- Zn2SnO4 (P4122) with Mo on 6.25% of the Zn sites (1.5×10²¹ cm⁻³), periodic array of neutral dopants, site beside 6 O, at the undoped r2SCAN lattice, no spin-orbit coupling: TASK on r²SCAN geometries (remark: not checked against measurements) dopant scattering potential for electrons (rms matrix element times cell volume, between states 0.81 Å⁻¹ apart and 1.69 eV from the band edge) 13 eV Å³
- AlP (F-43m) with S on 1.56% of the P sites (3.8×10²⁰ cm⁻³), periodic array of neutral dopants, at the undoped r2SCAN lattice, no spin-orbit coupling: DFT-r2SCAN (remark: not checked against measurements) dopant scattering potential for electrons (rms matrix element times cell volume, between states 1.15 Å⁻¹ apart and 0.00 eV from the band edge) 65 eV Å³
- R3m InGaZnO₄ with Ta substituted for 6.25% of the Zn atoms (7.7×10²⁰ cm⁻³), ordered uncharged dopants of point symmetry m, crystal with separate gallium and zinc layers, r2SCAN-optimized lattice of the undoped material, spin-orbit effects ignored: TASK on r²SCAN geometries (remark: not checked against measurements) dopant scattering potential for electrons (rms matrix element times cell volume, between states 0.60 Å⁻¹ apart and 1.09 eV from the band edge) 38 eV Å³
- GaN (P63mc) with As on 2.78% of the N sites (1.2×10²¹ cm⁻³), periodic array of neutral dopants, at the undoped r2SCAN lattice, no spin-orbit coupling: TASK on r²SCAN geometries (remark: not checked against measurements) dopant scattering potential for electrons (rms matrix element times cell volume, between states 0.61 Å⁻¹ apart and 1.21 eV from the band edge) 34 eV Å³